Computed values

compound & space group & functional & remark & result \\
\hline
Ti2NiAl9 & P-1 & BEEF-vdW & doubtful: the cell and its end members may not have kept one structure & energy of mixing from NiAl3 and TiAl3 in the C2/m structure 103.7 meV/atom \\
tetragonal AlInZn & P4/nmm & DFT-HSE06 & - & density of states within about 0.2 eV of the Fermi level 0.307 states/eV per atom; shear modulus (Hill average) 16.46 GPa; Young's modulus (Hill average) 44.48 GPa; elastic constant C11 56.59 GPa; elastic constant C12 36.63 GPa; elastic constant C13 48.41 GPa \\